Calculated properties

Formula; Space group; Case; Method; Calculated smallest direct gap [eV]
(110) monoclinic CsPdBr3 surface; C2/c, no. 15; film thickness 12.7 Å; hybrid DFT (HSE06); 2.419